rhombohedral Ag4 As3 Sb1 Se8 (R-3m)
functional: LDA
remark: doubtful: it includes the strain energy of another functional's geometry
mixing enthalpy with respect to R-3m SbAgSe2 and R-3m AsAgSe2: 8.375 meV atom⁻¹